First-principles data

HSE06 hybrid DFT gives monoclinic ordered Al0.5Ga0.5NbO4 (Cm) a formation energy per atom of -2.7 eV per atom.

HSE06 hybrid DFT gives tetragonal YInBi2 (P4/mmm) (remark: doubtful: it includes the strain energy of another functional's geometry) a formation energy per atom of -0.5 eV per atom.

r2SCAN meta-GGA predicts that monoclinic Y2CoInGa (Cm) (remark: doubtful: it includes the strain energy of another functional's geometry) has a formation energy per atom of -0.5 eV per atom.

DFT-LDA gives orthorhombic ordered AuCu2Mg0.5Zn0.5 (C222) (remark: doubtful: it includes the strain energy of another functional's geometry) a formation energy per atom of -0.2 eV per atom.

PET-MAD-S 1.6 (machine-learned potential) predicts that BeHg2ZnSeTe3 (Pm) has a formation energy per atom of -0.4 eV per atom.

PET-OMat-S (machine-learned potential) gives Ba4Pd4Li3AgZn4 (R3m) a formation energy per atom of -0.4 eV per atom.

DFT (PBEsol) predicts that tetragonal IrCoAl2 (P4/mmm) has a formation energy per atom of -0.8 eV per atom.

PBEsol+D3 predicts that CdHg4Te5 (I-4) has a formation energy per atom of -0.1 eV per atom.

MACE-MPA-0 (machine-learned potential) gives an atomically thin sheet of rhombohedral In3Se4 (R-3m) (1 layer) (remark: doubtful: it includes the strain energy of another functional's geometry) a formation energy per atom of -0.5 eV per atom.

HSE06 hybrid DFT predicts that orthorhombic AlInCu (Ima2) (remark: doubtful: it includes the strain energy of another functional's geometry) has a formation energy per atom of 0.0 eV per atom.

MS1 gives hexagonal NdAgSn (P6_3mc) (remark: doubtful: it includes the strain energy of another functional's geometry) a formation energy per atom of -0.6 eV per atom.

vdW-DF2 predicts that cubic Ca3PBr3 (Pm-3m) has a formation energy per atom of -2.2 eV per atom.

PET-OMAD-S+D3(BJ) (machine-learned potential) predicts that rhombohedral SnSbSe3 (R-3) has a formation energy per atom of -0.2 eV per atom.

r²SCAN+rVV10 predicts that monoclinic ScCrW4 (Cm) has a formation energy per atom of 0.2 eV per atom.

DFT (PBEsol) gives Sc3Pd2 (P4/mbm) a formation energy per atom of -0.7 eV per atom.

DFT (PBEsol) predicts that orthorhombic MnCo2Ni5 (Fmm2) has a formation energy per atom of 0.0 eV per atom.